Relaxed structures from a DFT study of a C vacancy near the interface of SiO2 on 4H-SiC(1-100)

They can include metastable forms and reference structures, such as a clean host or a free molecule. Learned potentials proposed many of the starting structures, and made any amorphous part.

A periodic cell (C79H4O69Si112, charge -3, net moment 1 μB), relaxed in HSE06:
264
Lattice="12.3112 0 0 0 10.0772 0 -0.1149 0.7693 25.09" pbc="T T T"
O 9.157 1.363 0.002
Si 7.558 5.176 0.204
Si 4.498 5.273 0.234
C 4.564 7.177 0.229
H 2.994 10.003 0.221
Si 10.683 5.049 0.312
Si 1.419 5.282 0.338
C 10.719 6.934 0.273
C 1.423 7.174 0.261
C 7.571 6.936 0.365
Si 9.086 7.752 0.851
Si 2.977 2.762 1.145
C 9.101 4.404 1.05
C 6.01 4.536 1.087
Si 6.167 7.709 1.133
Si 9.131 2.493 1.172
Si 12.224 2.616 1.193
Si 6.05 2.674 1.194
C 12.249 4.505 1.186
C 2.977 4.66 1.209
Si 3.004 7.744 1.162
Si 12.17 7.724 1.197
C 2.991 9.612 1.246
C 6.263 9.625 1.235
C 12.026 9.604 1.232
C 1.47 2.058 2.045
C 4.495 2.071 2.038
Si 1.393 0.165 2.065
Si 4.596 0.172 2.062
C 7.578 2.088 2.126
C 10.697 2.083 2.128
Si 7.811 0.219 2.193
Si 10.466 0.213 2.195
Si 9.131 5.214 2.82
C 9.189 7.161 2.826
Si 6.067 5.225 2.884
C 6.062 7.115 2.95
Si 2.997 5.24 2.97
Si 12.226 5.189 2.95
C 3 7.126 2.955
C 12.239 7.088 2.961
Si 1.459 2.693 3.826
Si 4.525 2.699 3.817
Si 7.617 2.721 3.845
C 4.538 4.589 3.826
C 7.616 4.609 3.796
C 10.665 4.603 3.814
Si 1.457 7.735 3.838
Si 4.551 7.742 3.833
Si 7.644 7.727 3.781
Si 10.681 7.728 3.818
C 1.44 9.624 3.848
C 4.552 9.63 3.845
Si 10.685 2.716 3.852
C 1.459 4.583 3.855
C 7.634 9.611 3.922
C 10.687 9.609 3.924
Si 3.001 0.177 4.709
Si 6.088 0.181 4.732
Si 12.222 0.181 4.745
C 2.992 2.073 4.717
C 6.071 2.08 4.711
C 9.156 2.075 4.747
C 12.231 2.081 4.73
Si 9.163 0.17 4.791
Si 1.461 5.22 5.622
Si 4.548 5.224 5.593
Si 7.631 5.232 5.573
Si 10.688 5.231 5.587
C 1.467 7.113 5.626
C 4.547 7.118 5.618
C 7.646 7.117 5.589
C 10.701 7.115 5.616
Si 2.997 2.699 6.48
Si 6.086 2.702 6.465
Si 9.168 2.703 6.504
Si 12.234 2.703 6.491
C 3.01 4.59 6.507
C 6.089 4.591 6.468
C 9.166 4.592 6.491
C 12.222 4.593 6.503
Si 3.01 7.741 6.505
Si 6.108 7.745 6.475
Si 9.169 7.744 6.501
Si 12.238 7.743 6.508
C 3.006 9.628 6.495
C 6.091 9.631 6.508
C 12.241 9.63 6.523
C 9.179 9.629 6.554
C 4.547 2.077 7.337
C 1.453 2.072 7.372
C 7.623 2.073 7.369
C 10.712 2.086 7.413
Si 1.468 10.246 7.388
Si 7.634 10.25 7.393
Si 4.549 10.257 7.363
Si 10.716 10.265 7.418
Si 6.095 5.227 8.228
Si 3.023 5.224 8.283
Si 9.181 5.231 8.26
Si 12.225 5.228 8.277
C 3.03 7.115 8.291
C 6.118 7.115 8.253
C 9.184 7.119 8.285
C 12.236 7.115 8.299
Si 1.452 2.693 9.129
Si 4.561 2.704 9.08
Si 7.632 2.704 9.124
C 7.627 4.594 9.099
Si 1.479 7.748 9.147
Si 4.598 7.734 9.144
C 4.566 9.619 9.137
Si 10.722 2.713 9.189
C 1.457 4.586 9.151
C 4.583 4.593 9.168
C 10.7 4.604 9.215
Si 7.646 7.753 9.152
Si 10.705 7.751 9.19
C 1.47 9.626 9.171
C 7.653 9.631 9.166
C 10.733 9.64 9.202
C 3.02 2.047 9.912
C 6.078 2.068 9.96
C 9.167 2.08 10.025
Si 3.02 10.229 10.016
Si 6.11 10.26 10.005
C -0.045 2.098 10.119
Si -0.034 10.27 10.105
Si 9.182 10.278 10.06
Si 7.631 5.238 10.835
Si 1.46 5.238 10.907
C 1.497 7.126 10.935
C 4.65 7.111 10.934
Si 4.63 5.221 10.967
Si 10.697 5.256 11.009
C 7.664 7.135 10.951
C 10.691 7.147 11.002
Si 3.011 2.697 11.598
Si 6.048 2.674 11.699
C 3.014 4.588 11.734
Si 9.188 2.681 11.783
C 9.105 4.561 11.772
Si 3.096 7.699 11.768
Si -0.052 7.767 11.807
Si 6.156 7.81 11.842
C 3.062 9.565 11.798
C 6.116 9.675 11.774
Si -0.033 2.746 11.921
C 6.19 4.55 11.852
C 12.246 4.645 11.925
Si 9.163 7.821 11.881
C -0.035 9.624 11.908
C 9.211 9.694 11.853
C 4.495 2.09 12.575
C 7.583 2.123 12.625
Si 4.575 10.272 12.647
Si 7.631 10.34 12.647
C 1.599 2.052 12.655
C 10.714 2.085 12.717
Si 1.561 10.23 12.672
Si 10.75 10.287 12.798
O 8.69 4.945 13.127
O 3.258 6.925 13.229
O 12.229 7.102 13.312
Si 2.973 5.335 13.427
Si 7.151 4.445 13.493
O 6.388 7.522 13.484
O 8.97 7.576 13.524
Si 0.076 5.507 13.594
H 10.643 2.479 13.739
O 2.114 2.532 13.943
O 7.303 2.841 13.87
Si 3.756 2.787 14.094
H 4.616 9.854 14.064
O 1.553 5.244 14.184
O 1.758 9.733 14.221
O 7.608 9.752 14.183
O 3.995 4.412 14.303
Si 7.663 8.131 14.34
O 10.839 9.869 14.398
O 6.682 5.129 14.847
O 11.395 5.103 14.805
O 4.233 2.108 15.458
Si 1.81 9.03 15.663
O 2.834 7.765 15.777
Si 11.232 9.436 15.905
O 7.696 7.883 15.95
O 0.288 8.561 15.973
O 11.08 3.098 16.426
Si 11.375 4.688 16.36
Si 6.163 5.193 16.361
O 5.154 6.46 16.409
O 10.031 8.658 16.623
O 11.537 0.627 16.85
Si 4.08 7.579 16.809
O 2.339 10.125 16.752
Si 4.239 2.877 16.876
O 5.519 3.83 16.943
O 2.99 3.887 17.036
O 4.7 9.092 17.021
O 0.485 4.937 17.137
O 10.168 5.441 17.098
O 7.472 5.283 17.256
Si 8.577 8.366 17.26
Si 11.751 2.064 17.469
O 0.996 2.439 17.687
Si 3.664 10.19 17.69
Si 1.589 3.943 17.814
O 4.229 1.62 17.9
Si 8.844 5.533 18.021
O 7.939 9.656 18.049
O 3.46 7.153 18.241
O 8.734 7.14 18.343
O 11.105 2.252 18.925
O 8.941 4.374 19.155
O 3.33 9.631 19.171
O 1.93 4.341 19.334
Si 3.624 8.079 19.567
Si 8.24 10.226 19.582
O 9.829 9.856 19.662
O 8.044 1.805 19.819
O 0.096 8.49 19.899
O 5.141 7.947 20.051
Si 8.652 3.289 20.366
Si 11.39 2.262 20.527
Si 11.155 9.397 20.493
O 2.527 7.574 20.601
O 7.281 9.359 20.589
Si 1.309 4.47 20.828
O 0.575 5.921 20.879
Si 0.946 7.51 20.93
O 11.774 0.751 20.967
O 0.246 3.267 20.978
O 10.012 2.843 21.123
Si 6.289 8.171 21.173
O 6.997 6.727 21.344
O 7.871 4.235 21.443
O 10.589 8.32 21.498
O 2.48 4.238 21.942
Si 7.83 5.671 22.269
O 0.755 8.046 22.418
O 9.233 6.456 22.514
O 5.502 8.472 22.541
Si 9.811 7.95 22.836
O 2.948 8.968 23.202
O 8.788 9.101 23.193
Si 2.724 4.546 23.526
O 7.452 0.867 23.748
O 7.259 5.353 23.735
Si 1.4 8.816 23.681
Si 4.479 8.938 23.71
O 4.064 5.446 23.794
O 0.786 10.327 23.801
O 10.522 10.791 23.755
O 1.419 5.438 23.91
O 4.849 10.514 23.913
H 10.715 5.319 24.025
O 10.971 7.925 23.979
Si 8.958 10.474 24.29
Si 11.871 0.997 24.596
Si 6.143 1.105 24.635
O 2.809 3.28 24.574
O 12.114 2.618 24.805
O 5.907 2.712 24.815

A periodic cell (C159H8O138Si224, charge +2), relaxed in HSE06:
529
Lattice="12.3112 10.0772 0 -12.3112 10.0772 0 -0.1149 0.7693 25.09" pbc="T T T"
C 4.649 7.215 0.148
Si -4.677 5.213 0.204
Si 4.547 5.292 0.169
C -4.532 7.106 0.206
C 7.797 7.118 0.206
C -7.689 7.209 0.155
C 1.526 7.213 0.241
H -9.266 10.043 0.171
H 3.074 10.039 0.152
Si -4.666 15.252 0.198
Si 4.545 15.371 0.171
C 1.504 17.277 0.242
Si 1.502 5.323 0.327
Si 1.502 15.383 0.316
Si -1.532 5.188 0.35
C -1.544 7.072 0.363
Si -1.549 15.24 0.36
C -1.557 17.165 0.367
Si -3.083 2.74 1.08
Si 0.015 2.671 1.146
Si 3.047 2.801 1.136
C -3.134 4.578 1.109
Si -9.238 7.775 1.133
Si -6.133 7.793 1.06
Si 3.094 7.78 1.129
Si 6.201 7.782 1.052
C 6.329 9.67 1.063
Si -6.197 12.78 1.144
Si 6.133 12.783 1.101
Si 3.054 12.877 1.111
C -3.139 14.636 1.137
C -6.218 14.673 1.054
C 6.097 14.667 1.055
C 0.005 4.554 1.178
C 3.056 4.697 1.188
Si -3.075 7.784 1.203
Si -0.003 7.788 1.181
C -9.272 9.646 1.194
C -6.134 9.674 1.167
C -3.098 9.676 1.188
C -0.043 9.664 1.197
C 3.106 9.65 1.179
Si 0.004 12.743 1.163
Si -3.106 12.781 1.236
C 0.004 14.638 1.174
C 3.056 14.768 1.182
Si -0.008 17.848 1.184
C -0.132 19.725 1.159
Si 9.238 7.683 1.271
C -1.586 2.069 1.991
C 1.537 2.1 2.03
Si -10.814 10.291 2.041
Si -7.711 10.296 2.027
Si 1.542 10.29 2.035
Si 4.667 10.304 1.982
C -7.745 12.195 2.009
C 1.56 12.184 2.023
C 4.6 12.191 1.972
C 7.722 12.152 1.971
Si -4.631 10.282 2.096
Si -1.562 10.28 2.101
Si 7.746 10.268 2.097
Si 10.714 10.262 2.119
C -4.661 12.179 2.071
C -1.545 12.176 2.076
C 6.174 7.136 2.848
Si -6.186 5.23 2.873
Si -3.111 5.23 2.903
Si -0.01 5.218 2.949
Si 6.124 5.228 2.878
C -6.148 7.128 2.851
C -3.086 7.123 2.944
C -0.006 7.116 2.936
C 3.079 7.154 2.913
Si -3.115 15.272 2.935
Si 3.063 15.339 2.947
C -0.014 17.193 2.939
C 3.067 17.227 2.916
Si 3.065 5.267 2.952
Si -0.01 15.288 2.952
C -3.086 17.18 2.99
Si -1.57 2.712 3.801
Si 1.525 2.722 3.815
C -4.645 4.597 3.776
C -1.57 4.595 3.796
C 1.527 4.609 3.837
C 4.602 4.614 3.805
Si -4.632 7.747 3.81
Si -1.545 7.745 3.834
Si 7.671 7.735 3.83
Si -7.694 7.762 3.784
Si 1.533 7.76 3.82
Si 4.624 7.763 3.78
C -10.809 9.644 3.809
C -4.629 9.635 3.846
C 1.529 9.648 3.808
C 7.709 9.627 3.832
C -7.707 9.651 3.802
C 4.642 9.653 3.765
Si -7.726 12.799 3.802
Si -4.647 12.788 3.835
Si -1.549 12.786 3.84
Si 1.537 12.795 3.811
Si 4.601 12.798 3.778
Si 7.699 12.791 3.785
C -4.656 14.68 3.805
C -1.564 14.677 3.82
C 1.529 14.685 3.837
C 4.603 14.686 3.797
Si 1.53 17.832 3.826
C -1.554 9.633 3.851
C 10.741 9.622 3.852
Si -1.536 17.808 3.858
C 6.153 12.166 4.646
Si -0.014 0.197 4.721
C -0.03 2.09 4.681
Si -9.253 10.272 4.696
Si -6.175 10.272 4.708
Si -3.091 10.267 4.734
Si -0.008 10.27 4.717
Si 3.078 10.272 4.678
Si 6.149 10.278 4.692
Si 9.223 10.268 4.749
C -9.259 12.168 4.693
C -6.188 12.166 4.689
C -3.095 12.166 4.714
C -0.006 12.168 4.703
C 3.075 12.167 4.679
C 9.22 12.159 4.695
Si -4.639 5.229 5.574
Si -1.564 5.229 5.588
Si 1.517 5.236 5.615
Si 4.599 5.237 5.585
C -7.704 7.13 5.565
C -4.633 7.121 5.579
C -1.553 7.119 5.599
C 1.524 7.13 5.598
C 4.612 7.135 5.564
C 7.678 7.125 5.594
Si -4.643 15.307 5.594
Si -1.562 15.306 5.604
Si 1.518 15.31 5.616
Si 4.6 15.311 5.578
C -1.552 17.198 5.616
C 1.52 17.206 5.603
Si 6.146 12.788 6.436
C 6.134 14.673 6.448
Si -3.09 2.714 6.481
Si -0.032 2.714 6.471
C -3.096 4.599 6.468
C -0.034 4.602 6.486
C 3.061 4.604 6.49
Si -9.243 7.747 6.481
Si -6.168 7.749 6.468
Si -3.094 7.747 6.484
Si -0.02 7.747 6.497
Si 3.069 7.749 6.477
Si 6.142 7.752 6.474
C -9.26 9.637 6.471
C -6.172 9.637 6.474
C -3.087 9.636 6.497
C -0.016 9.635 6.487
C 3.067 9.638 6.457
C 6.151 9.641 6.461
C 9.226 9.636 6.503
Si -9.261 12.79 6.469
Si -6.179 12.786 6.46
Si -3.092 12.786 6.492
Si -0.021 12.788 6.48
Si 3.06 12.788 6.459
C -6.183 14.676 6.463
C -3.097 14.678 6.48
C -0.031 14.679 6.494
C 3.065 14.679 6.486
Si -3.093 17.824 6.497
Si -0.018 17.825 6.508
C -0.024 19.715 6.489
C 1.5 2.085 7.344
Si 4.603 10.267 7.341
C -7.717 12.159 7.32
C -4.639 12.161 7.348
C 1.513 12.161 7.343
C 4.609 12.161 7.303
C 7.677 12.162 7.336
C -1.554 2.093 7.383
Si -10.798 10.268 7.374
Si -7.715 10.264 7.35
Si -4.631 10.267 7.368
Si -1.549 10.269 7.391
Si 1.521 10.266 7.364
Si 7.683 10.271 7.37
Si 10.762 10.272 7.4
C -1.549 12.169 7.388
C -6.162 7.119 8.233
C 6.149 7.122 8.238
Si -6.185 15.306 8.235
Si 6.13 15.305 8.224
Si -3.097 5.232 8.256
Si -0.046 5.229 8.277
Si 3.057 5.227 8.282
C -3.095 7.123 8.257
C -0.033 7.121 8.278
C 3.065 7.122 8.262
Si -3.097 15.308 8.265
Si -0.044 15.306 8.282
Si 3.06 15.303 8.277
C -3.094 17.202 8.266
C -0.032 17.2 8.287
C 3.065 17.198 8.264
Si 1.489 2.7 9.121
C -4.65 4.598 9.086
C 1.49 4.59 9.145
Si -7.684 7.734 9.136
Si 4.625 7.735 9.136
Si -4.631 7.75 9.143
Si 7.68 7.752 9.149
C -7.712 9.618 9.114
C -4.625 9.635 9.136
C 1.508 9.631 9.143
C 4.605 9.62 9.105
C 7.69 9.638 9.138
Si -7.715 12.784 9.076
Si -4.643 12.787 9.119
Si 1.495 12.775 9.117
Si 4.604 12.785 9.064
Si 7.67 12.789 9.111
C -4.651 14.675 9.092
C 1.495 14.667 9.142
Si -1.555 2.716 9.179
C -1.58 4.607 9.202
C 4.61 4.597 9.163
Si -1.577 7.749 9.178
Si 1.514 7.744 9.151
C -10.809 9.633 9.153
C -1.549 9.639 9.168
C 10.763 9.64 9.175
Si -1.552 12.791 9.181
C -1.579 14.685 9.208
C 4.616 14.674 9.155
Si -1.575 17.828 9.187
Si 1.518 17.823 9.154
C -9.257 12.125 9.903
C 3.063 12.125 9.893
C 6.117 12.152 9.944
Si -9.247 10.228 10.005
Si 3.067 10.228 9.996
Si -6.178 10.264 9.987
Si -3.09 10.275 10.041
Si 6.135 10.269 9.983
Si 9.224 10.278 10.05
C -6.199 12.147 9.95
C -3.11 12.159 10.012
C 9.2 12.159 10.008
C -0.012 2.098 10.098
Si -0.018 10.267 10.081
C -0.007 12.173 10.096
Si -0.022 20.349 10.093
Si -4.664 5.237 10.838
Si -4.663 15.312 10.841
Si 1.476 5.234 10.92
C -7.644 7.114 10.92
C -4.63 7.135 10.924
C 1.511 7.124 10.931
C 4.663 7.114 10.919
C 7.683 7.137 10.928
Si 1.483 15.313 10.912
C 1.518 17.205 10.93
Si 4.646 5.22 10.977
Si -1.597 5.255 11.014
C -1.603 7.148 10.982
Si -1.595 15.335 11.019
Si 4.652 15.298 10.972
C -1.6 17.23 10.992
Si -9.276 12.776 11.604
Si 3.04 12.777 11.592
C 3.029 4.586 11.738
C 6.14 9.68 11.746
Si -6.244 12.751 11.705
Si 6.07 12.756 11.701
C 3.037 14.665 11.729
C -3.195 4.565 11.775
Si -0.041 7.749 11.818
Si 3.107 7.694 11.766
Si -6.135 7.803 11.823
Si 6.173 7.806 11.815
C -9.235 9.569 11.787
C 3.075 9.568 11.778
C -6.172 9.677 11.753
C -3.089 9.695 11.83
C 9.228 9.701 11.846
Si -3.101 12.761 11.787
Si 9.207 12.765 11.78
C -6.106 14.625 11.845
C -3.194 14.642 11.782
Si -0.031 17.839 11.814
Si 3.113 17.772 11.77
Si -0.014 2.751 11.914
C -0.055 4.643 11.932
Si -3.139 7.819 11.864
C -0.02 9.617 11.882
Si -0.011 12.828 11.912
C 6.209 14.63 11.854
C -0.044 14.726 11.92
Si -3.138 17.901 11.872
C -0.024 19.705 11.9
C 1.612 2.049 12.644
Si -7.718 10.281 12.643
Si 4.592 10.279 12.634
C 1.617 12.129 12.631
C -7.799 12.172 12.588
C -4.707 12.194 12.627
C 4.516 12.168 12.573
C 7.603 12.199 12.624
C -1.579 2.098 12.702
Si -10.738 10.222 12.688
Si 1.57 10.223 12.675
Si -4.662 10.327 12.665
Si 7.646 10.334 12.663
C -1.572 12.163 12.703
Si -1.551 10.29 12.789
Si 10.762 10.31 12.823
O -3.611 4.937 13.132
O -3.625 15.021 13.134
O 3.27 6.92 13.217
O 3.286 16.998 13.222
O -0.124 7.072 13.316
O -0.078 17.177 13.314
Si 2.968 5.334 13.444
O -5.925 7.488 13.449
O 6.375 7.498 13.44
Si 2.99 15.408 13.435
O -3.342 7.56 13.494
Si -5.164 14.517 13.51
Si 7.161 14.523 13.524
O -3.348 17.649 13.502
Si 0.05 5.481 13.64
Si 0.081 15.579 13.611
H -1.648 2.507 13.719
H -1.637 12.556 13.726
O 2.112 2.527 13.925
O 2.12 12.608 13.91
O -4.997 12.907 13.863
O 7.316 12.909 13.863
H -7.677 9.826 14.047
H 4.632 9.827 14.039
Si -8.561 12.857 14.123
Si 3.759 12.853 14.105
O 1.544 5.251 14.192
O -10.574 9.719 14.219
O -4.706 9.712 14.178
O 1.723 9.727 14.209
O 7.596 9.724 14.176
O 1.566 15.324 14.18
O 3.971 4.404 14.331
Si -4.656 8.086 14.326
Si 7.638 8.097 14.316
O 4.006 14.476 14.306
O -1.511 9.831 14.366
O 10.829 9.943 14.435
O -5.708 15.17 14.848
O -0.923 15.16 14.803
O -0.925 5.016 14.863
O -5.621 5.099 14.897
O -8.14 12.164 15.494
O 4.167 12.152 15.476
O 2.777 7.752 15.724
Si 1.744 9.007 15.65
Si -10.543 9.056 15.685
O 2.756 17.835 15.777
O -4.657 7.797 15.922
O 7.603 7.813 15.909
O 0.221 8.527 15.943
Si -1.145 9.406 15.891
Si -1.185 19.559 15.971
O 0.229 18.771 16.05
Si -1.029 4.637 16.434
O 5.067 6.437 16.43
O -1.299 13.159 16.443
Si -0.992 14.745 16.363
Si -6.249 15.238 16.364
Si 6.11 15.208 16.403
O -7.244 6.375 16.462
O -1.456 3.08 16.629
O -2.359 8.645 16.614
O -2.388 18.676 16.555
O -9.966 10.154 16.74
Si -8.339 7.493 16.834
Si 3.969 7.537 16.809
O 2.256 10.093 16.75
O -0.827 10.681 16.812
Si -8.151 12.871 16.947
Si 4.169 12.904 16.907
O 5.47 13.832 16.953
O -6.948 13.919 16.979
O -7.669 8.973 17.101
O 4.602 9.031 17.09
O 11.214 10.684 17.063
O 2.938 13.932 17.096
O 0.425 14.998 17.145
O -2.216 15.498 17.084
O 2.813 3.642 17.222
O 0.4 4.819 17.2
O -2.209 5.436 17.186
Si -3.815 8.331 17.24
Si 8.477 8.313 17.209
O -4.924 15.3 17.241
O -4.915 5.191 17.358
Si -0.625 12.103 17.465
Si -0.875 2.034 17.709
Si -8.669 10.122 17.72
Si 3.561 10.145 17.716
O 0.924 12.493 17.705
Si 1.514 13.996 17.833
O -8.028 11.593 17.938
O 4.15 11.641 17.928
O 0.684 2.334 17.983
Si 1.406 3.79 17.962
O -4.538 9.622 17.961
O 7.786 9.619 17.961
Si -3.552 15.576 17.99
Si -3.544 5.511 18.09
O 3.236 7.094 18.191
O 3.247 17.148 18.226
O -3.684 17.188 18.317
O -3.679 7.125 18.365
O -1.277 12.229 18.931
O -1.565 2.262 19.214
O -9.118 9.574 19.179
O 3.169 9.579 19.188
O -3.466 14.432 19.152
O -3.44 4.34 19.308
O 1.791 14.403 19.372
O 1.651 4.23 19.493
Si -8.986 7.999 19.55
Si 3.318 7.997 19.53
Si 8.002 10.147 19.498
Si -4.303 10.2 19.493
O -2.732 9.789 19.625
O 9.584 9.784 19.645
O -4.432 11.856 19.793
O 7.877 11.834 19.851
O 4.803 7.748 20.116
O -7.513 7.755 20.154
Si -3.763 13.319 20.32
O -0.616 8.175 20.373
Si 8.432 13.289 20.413
O -0.64 18.204 20.375
O 2.08 7.572 20.453
O -5.313 9.309 20.46
O 6.997 9.287 20.467
Si -1.034 12.248 20.529
O 2.07 17.696 20.469
Si -1.647 9.389 20.746
Si -1.146 2.12 20.774
Si -1.654 19.406 20.756
Si 1.207 14.407 20.874
Si 1.088 4.341 20.991
Si 6.083 8.028 21.041
O -0.788 10.731 21.048
O 0.196 13.16 21.029
O 0.345 5.772 21.143
Si 0.616 7.374 21.09
Si -6.222 8.076 21.057
O 11.532 10.674 21.099
O -2.41 12.877 21.093
O 0.399 15.808 21.084
Si 0.617 17.408 21.087
O -5.402 6.671 21.235
O 6.931 6.657 21.223
O -0.052 3.176 21.252
O -4.51 14.261 21.46
O 9.649 12.569 21.634
O 7.739 14.234 21.551
O -2.644 8.978 21.943
O 2.444 14.229 21.943
O 2.35 4.095 22.002
O 9.647 9.022 21.97
Si -4.551 5.691 22.199
Si -4.513 15.73 22.165
O -3.097 6.431 22.369
O -3.098 16.558 22.387
O 5.471 8.296 22.503
O -6.827 8.355 22.523
O 0.684 7.954 22.581
O 0.62 17.992 22.584
Si -2.94 7.909 23.076
O -9.372 9.003 23.132
Si -2.973 18.019 23.096
O 2.985 9.075 23.158
Si 9.22 12.039 23.445
Si 2.733 4.511 23.52
O 7.783 11.289 23.543
Si 2.757 14.601 23.485
Si -7.828 8.951 23.616
Si 4.531 8.959 23.607
Si 1.414 18.885 23.65
O -5.037 5.515 23.736
Si 1.45 8.849 23.657
O -11.566 10.313 23.688
O 0.791 10.347 23.697
O -7.327 10.509 23.744
O 5.149 10.491 23.672
O -4.998 15.586 23.723
O 4.088 5.422 23.757
O 10.512 11.138 23.761
O 4.107 15.511 23.754
O 1.462 5.442 23.926
O -4.31 8.254 23.917
O 7.974 8.331 23.941
O -4.648 10.996 23.877
O -1.801 10.967 23.907
O 1.477 15.516 23.909
H -1.579 5.546 24.029
O -1.66 8.135 24.045
H -1.615 15.648 24.025
O -1.697 18.27 24.076
Si 6.34 11.261 24.439
Si -0.332 1.084 24.542
O 9.184 13.228 24.528
O 2.863 3.269 24.588
Si -0.313 11.144 24.572
Si -6.125 11.212 24.563
Si -3.225 11.306 24.613
O 2.882 13.355 24.558
O 6.037 12.839 24.7
O -0.057 2.686 24.752
O -6.34 12.819 24.755
O -0.083 12.761 24.772
O -3.214 12.927 24.822
